Calculated properties

With HISS, we obtain for FeCoPt6Cu8 (P-1) (remark: doubtful: it includes the strain energy of another functional's geometry) an energy of mixing from CoPt3Cu4 and FePt3Cu4 in the C2/m structure of -7.144 meV/atom.